DFT results

| formula | space group | theory | enthalpy of formation [eV atom⁻¹] |
|---|---|---|---|
| ZnN₂ | P6/mmm | PBEsol | 0.28 |
| HfS2Cl2 | P-1 | PET-MAD-S 1.6+D3(BJ) (machine-learned potential) | -1.68 |
| Pb₂ZnBeP₂As₂ | P1 | HSE06 | -0.08 |
| NbTaMg₄N₆ | Cm | OFR2 | -1.20 |